DFT results

compound	space group	functional	result
F9 Na2 Rb3 Sc1	P-3m1	DFT-r2SCAN	PDOS(EF) of scandium 3d orbitals per eV per atom of Sc 0.00; PDOS(EF) of fluorine 2p orbitals per eV per atom of F 0.46
Ni1 O3 Pd1	R-3	r2SCAN+U	size of the O NMR quadrupolar coupling CQ 6.93 MHz; highest O NQR frequency 2.07 MHz
Br1 La6 N3 S4	Pnma	DFT-r2SCAN	average QTAIM charge of La 1.88 e; average QTAIM charge of N -1.70 e; average QTAIM charge of S -1.35 e; average QTAIM charge of Br -0.76 e
Ga4 Ir1 Rh2 Ru1	R-3m	DFT-r2SCAN	optical absorption per unit volume of a small spherical particle in water between 400 and 700 nm 15 μm²/μm³; optical absorption per unit volume of a small spherical particle in water between 700 and 1350 nm 7.0 μm²/μm³